First-principles data

compound  symmetry  system  theory  remark  result
PF3 adsorbed on Mo(110)  -  -  rev-vdW-DF2  this method missed its lab check  adsorption energy E$_{ads}$ (negative = bound) -1.54 eV; formation energy relative to HF(g), PH$_3$(g) and H$_2$(g) -2.94 eV
gas-phase reaction ZrH4 + NH3 → ZrH3(NH2) + H2  -  -  transition-state theory on PBE0-D3(BJ)  not checked against measurements; the reactants first form a complex; the barrier from the reactants' complex may be much higher; at the collision or kT/h limit  log10 of the effective first-order rate constant in s⁻¹ for 100 Pa of coreactant at 200 °C 7.0; log10 of the effective first-order rate constant in s⁻¹ for 100 Pa of coreactant at 300 °C 7.0
one Au atom on free-standing pristine monolayer GaS  -  -  RPBE on r²SCAN+rVV10 geometries  the same calculation in r2SCAN+rVV10 missed its lab check  E$_{sheet}$ + E$_{free}$ atom − E$_{sheet}$+atom at the most stable site 0.68 eV; energy at the penetration transition state, referenced to the free atom 1.39 eV
Si  -  In$_{Si}$–H$_{i}$ pair, charge 0, C1 but nearly Cs symmetry, local vibrational mode: the highest of 2, mainly a stretch of Si-H  r²SCAN  rough, as the stretch pulls hard on its neighbours  harmonic vibrational frequency 2268 cm^-1; harmonic mode frequency ω (64-site supercell, Brillouin zone sampled at one point) 2264 cm^-1; ω$_{harm}$ (defect H → D) 1621 cm^-1
gas-phase dissociative ionization e⁻ + TaCl3(OMe) → TaCl3 + OCH3⁺ (rearranged) + 2 e⁻  -  -  PBE0-D3(BJ)//ωB97X-D3(BJ)  not checked against measurements; a ground state's spin is unsure  E$_{th}$ (thermochemical, 0 K) 11.79 eV
SnO$_2$ (P42/mnm) with a substitutional titanium concentration of 1.1×10²¹ cm⁻³ (4.17% of the tin positions)  -  regularly spaced neutral dopants, constrained to the pristine r2SCAN cell, no SO coupling  r²SCAN  not checked against measurements  mean energy of the lowest Ti d level in the conduction band (above the valence band edge) 2.91 eV; bottom of the lowest Ti d level in the conduction band (above the valence band edge) 2.87 eV; top of the lowest Ti d level in the conduction band (above the valence band edge) 2.94 eV; filling of the lowest Ti d level in the conduction band 0.0 %; share on Ti of the lowest Ti d level in the conduction band 81 %
clean TiN(100)  -  reaction MoCl5 → MoCl4* + Cl* at a full inhibitor layer of trichloro(propyl)silane (bound by Si(nPr)Cl3 → SiC3H7Cl2* + Cl*; 1.7 per nm²), less one molecule per cell,, cell footprint 1.78 nm²  r²SCAN+rVV10  not checked against measurements; its electronic state is in doubt  ΔE$_{rxn}$ (separated reactants → adsorbed products) -5.71 eV
Al(CH$_3$CH(CH$_2$)CH$_3$)Br$_2$* → Al(CH$_3$CH(CH$_2$)CH$_3$)Br* + Br* on the Al-terminated γ-TiAl(110) surface  -  -  optB88-vdW//rev-vdW-DF2  the same calculation in rev-vdW-DF2 missed its lab check; the top lies below the separated reactants or products  energy barrier for the surface reaction from the adsorbed initial state 0.10 eV; energy of the activated complex relative to the reactant in the gas phase -1.89 eV
splitting of the germanium–hydrogen bond of Ge(SiH$_3$)(OH)$_2$–H (a cluster mimicking SiGe) by solvent water  -  pure water, 3 explicit water molecules added, via the associative pathway  ωB97M-V/SMD//B3LYP-D4  this method missed its lab check; ωB97M-V's barriers for Ge and SiGe are far above those from measured etch rates  gas-phase electronic contribution to the activation free energy at 25 °C 81.8 kJ/mol; continuum solvation contribution to ΔG‡ at 25 °C 19.8 kJ/mol; zero-point vibrational energy (ZPVE) contribution to the Gibbs energy of activation at 25 °C -5.8 kJ/mol; ΔH‡_thermal (25 °C, excl. ZPE) -2.9 kJ/mol; −TΔS contribution to ΔG‡ at 25 °C 48.9 kJ/mol
ZrO$_2$ in the monoclinic P21/c phase  -  film constrained in plane to the (001) net of the polar phase, biaxially strained by +2%, in its own energetically favored orientation  r²SCAN+rVV10  -  β 99.6 degrees; V per cation 35.27 Å3; mean in-plane stress (tensile positive) -0.1 GPa
GaN  -  Ge$_{Ga}$–v$_{Ga}$ pair, charge -1, spin 1/2, about Cs symmetry, nucleus: N with 3 Ga at 1.92 Å, with the most spin  DD-PBE0 on HSE06 geometries  -  a$_{iso}$(¹⁴N) 34.4 MHz; ¹⁴N anisotropic hyperfine constant b (A∥ = a + 2b) 37.6 MHz; ¹⁴N nuclear quadrupole coupling constant 3.88 MHz; net unpaired spin inside the atomic Voronoi polyhedron 0.814 electrons
a C dangling bond (backed by three Si) with added H near the interface of SiO2 on the polar faces of 4H-SiC  -  1.0 Å into the 4H-SiC from interface 2, the C face, (000-1), of 4H-SiC against SiO2  r²SCAN  one site in one model; a lower structure may be missing; the same calculation in HSE06 missed its lab check  energy change on passivation with the atomic chemical potential set by H$_2$ molecules and the Fermi level at the center of the 4H-SiC bandgap (negative if energy is released) -2.08 eV
CH$_2$OH adsorbate on the Co/Si-terminated CoSi(100) facet  -  -  optB88-vdW//rev-vdW-DF2  the same calculation in rev-vdW-DF2 missed its lab check  formation energy relative to CH$_4$(g), H$_2$O(g) and H$_2$(g) 0.90 eV
CuAu-ordered GaAlAs2  P-4m2  Ru on Al's site, an ordered alloy, with the pure elements as reservoirs  r²SCAN with HSE06 band edges  not checked against measurements  formation energy with the Fermi level at midgap 2.75 eV; energetically most favorable charge state, Fermi level halfway between VBM and CBM 0.00 e
h-BN-like AlN constrained to flat layers with 16.7% cation-site In forming continuous columns along [0001]  -  variable-cell relaxation to zero stress, Al$_{40}$In$_8$N$_{48}$ supercell  HSE06 on r²SCAN+rVV10 geometries  not checked against measurements  energy difference from the wurtzite phase, E − E$_{wurtzite}$ 329.3 meV per formula unit
Si-doped wurtzite AlN with Si on 6.25% of cation sites and charge-compensating vacancies on 2.08% of cation sites  -  zero external stress, single Al$_{44}$Si$_3$N$_{48}$ SQS cell, lowest-lying free (unconstrained) switching path found, 48-f.u. cell  r²SCAN  not checked against measurements  switching barrier E$_b$ 66.6 meV per formula unit
argutite (GeO$_2$)  -  P$_{i}$  DD-RSH-CAM  a lower state may be missing; a charge may not be stable; a further charge may be stable; this method missed its lab check  minimum stable charge q$_{min}$ -1 e
low-k organosilicate glass (SiCOH) with a 1:3 CH3:Si ratio (Si$_{30}$C$_{10}$O$_{55}$H$_{30}$ supercell)  -  reaction Si-O + NH3 → Si-NH2 + H-O of one molecule with one Si-O bond, for the bond with the lowest-energy transition state found  r²SCAN+rVV10  barely checked against measurements; the glass is a bond-switching model; probably about 0.2 eV too low, to judge by coupled cluster on molecules  reaction barrier measured from the molecule's most stable state beside the bond 0.98 eV
aqueous scission of the aluminum–oxygen bond in Al(OH)F(H$_2$O)-OAl(OH)$_2$(H$_2$O) (a molecular model for Al$_2$O$_3$) by HF in the presence of H$_3$O⁺  -  with 3 extra waters treated explicitly, 1 mol L⁻¹ preassembled etchant, metal first coordinates the incoming group  ωB97M-V/C-PCM//B3LYP-D4  this method missed its lab check; includes the metal's uptake of water; the metal may hold too few waters; forms with a further bridge, which can be much lower, were left out  ΔG$_{RC}$ relative to isolated reactants (T = 25 °C) -101.1 kJ/mol; relative Gibbs energy of TS1 (Al-F bond forming and H transfer, 25 °C, separated reactants taken as zero) -52.1 kJ/mol; ΔG(separated reactants → intermediate) at 25 °C, with the bond still intact and a new ligand other than water on the metal -112.1 kJ/mol; ΔG$_{TS2}$ relative to the free reactants (Al-O breaking, T = 25 °C) -51.3 kJ/mol; ΔG(separated reactants → product complex) at 25 °C -83.1 kJ/mol
Hf single atom on a free-standing 1H-WS$_2$ monolayer with a single O-for-S substitution in the top S layer  -  relaxed adsorption configuration, approached from below  r²SCAN+rVV10  -  Bader charge on the Hf atom 1.44 e; m$_{Hirshfeld}$(Hf) 0.78 μB; M$_{tot}$ 2 μB; minimum Hf–S distance 2.28 Å; minimum Hf–W distance 2.74 Å
Mg-doped polar orthorhombic HfO$_2$ (Pca2₁) with Mg on 3.12% of cation sites and charge-compensating vacancies on 1.56% of O sites  -  (111) film, +2% epitaxial strain, one Hf$_{31}$MgO$_{63}$ SQS supercell  r²SCAN+rVV10  -  ECN of Mg 5.4; average length of bonds to Mg 2.121 Å; ECN of Hf 6.6; average length of bonds to Hf 2.137 Å; ECN of O 3.4; average length of bonds to O 2.137 Å
a shorted capacitor of wurtzite Al0.67Sc0.33N (0001) between Pt(111) electrodes  -  8 cation planes thick, ordered alloy with zigzag chains of the rarer cation, fcc Pt strained to fit the film, abrupt single-domain model, with 2/3 N added for each outermost cation at its top interface, polarized away from the top interface, planes counted from the interface that the polarization points away from  r²SCAN+rVV10  not checked against measurements; an electrode reconstructed  mean QTAIM charge of the cations in cation plane 1 2.24 e; mean QTAIM charge of the cations in cation plane 2 2.23 e; mean QTAIM charge of the cations in cation plane 3 2.23 e; mean QTAIM charge of the cations in cation plane 4 2.23 e; mean QTAIM charge of the cations in cation plane 5 2.23 e; mean QTAIM charge of the cations in cation plane 6 2.23 e
bare Cu(111)  -  ordered monolayer of the thiol C6H5F9S (R-SH → RS* + ½ H2, R = 1H,1H,2H,2H-perfluorohexyl), 3.64 molecules per nm², 2 per cell  optB88-vdW on rev-vdW-DF2 geometries  not checked against measurements; without the metal adatoms that real thiolates bind  monolayer formation energy per molecule from the uncoated substrate and the vapor (negative values favorable) -1.79 eV
LaAg2In  Fm-3m  r2SCAN structure  r²SCAN + SOC  the lattice has imaginary phonons at 295 K in one or more functionals  ρ₀λ figure of merit in the constant-mean-free-path approximation 19.0 ×10⁻¹⁶ Ω m²
an O vacancy near the interface of amorphous Al2O3 on amorphous InGaZnO4  -  2.4 Å into the amorphous InGaZnO4 from interface 1, total charge +1, reaction: H in the O vacancy → the vacancy + H on a nearby anion  HSE06  one path at one site in one model; the products have a lower arrangement; not checked against measurements  reverse barrier 1.17 eV
TiRu  Pm$\bar{3}$m  H bound to the Ti vacancy  r²SCAN  not checked against measurements; it has a very soft mode at the vacancy, so its vibrations are rough  log₁₀ c$_v$ for 50% H trapping at 100 °C (c$_v$ in vacancies per host atom) -13.9; log₁₀ c$_v$ for 50% H trapping at 400 °C (c$_v$ in vacancies per host atom) -8.0; log₁₀ c$_v$ for 50% H trapping at 800 °C (c$_v$ in vacancies per host atom) -5.3
reaction Ru(C2H5)Cp(CO)2* → Ru(CH3CH)Cp(CO)2* + H* on Ru(0001) precovered with 1.3 (Cp) per nm²  -  1.59 nm² of surface per periodic cell  r²SCAN+rVV10//rev-vdW-DF2  the same calculation in rev-vdW-DF2 missed its lab check on clean surfaces' barriers  energy barrier for the surface reaction from the adsorbed initial state 0.26 eV; energy of the activated complex relative to the reactant in the gas phase -2.97 eV; difference in gas-referenced transition-state energy between the covered and clean surfaces (covered − clean) 0.09 eV
SF$_6$/θ-TaN(0001), bare Ta termination  -  non-dissociative adsorption, θ = 1.12 nm⁻²  r²SCAN+rVV10  the surface is metastable, as it has a lower form; at best metastable, as a reacted form is lower in r2SCAN+rVV10  adsorption-induced deformation energy of the surface 0.00 eV; E$_{def}$(adsorbate) 0.00 eV; adsorbate-slab interaction energy, excluding deformation energies -0.25 eV; E$_c$^nl contribution to E$_{ads}$ -0.21 eV
S on the Si site at the (011) twin boundary in C54 TiSi$_2$  -  1.13 nm² of boundary area per solute atom, cell axes in order of increasing length a, b, c  PBEsol  not checked against measurements  Rice-Wang change in cleavage work per impurity atom (negative when embrittling), impurity at its minimum-energy site on either cleaved surface -1.70 eV
Si(OEt)4 adsorbed on α-cristobalite SiO2(101) with 4.9 Si-CH3 per nm²  -  non-dissociative adsorption, θ = 0.61 nm⁻²  r²SCAN+rVV10  not checked against measurements  adsorption energy (negative if bound) -0.60 eV
β-Ga2O3 (C2/m) with Se on 2.78% of the O sites (1.6×10²¹ cm⁻³)  -  periodic array of neutral dopants, site beside 3 Ga (1 of them tetrahedral), at the undoped r2SCAN lattice, no spin-orbit coupling  HSE06 on r²SCAN geometries  not checked against measurements  VBM energy of the doped crystal relative to the pristine VBM, after alignment at the host cores -0.112 eV; spectral weight P$_{Km}$(k) of the valence band edge state 77 %; atom-projected weight of Se at the valence band edge E$_V$ 1.3 %; E$_C$(doped) − E$_C$(undoped) with the host cores aligned 0.132 eV; retained spectral weight at the conduction band minimum (CBM) 96 %; percentage contribution of selenium to the conduction band minimum (CBM) 1.8 %
GaInZnO$_4$  R3m  vanadium atom occupying a Ga lattice site, ordered host, 1×10²⁰ defects per cm³ in charge state +2, excluding free-carrier scattering  r²SCAN + T-matrix and Boltzmann transport  this method missed its lab check on dopants that give free carriers; the defect's scattering is probably a little low; the real, disordered material conducts heat much less well  lattice thermal conductivity perpendicular to the c axis at 300 K 24.6 W/(m K); κ$_L$ ∥ c at 300 K 18.7 W/(m K)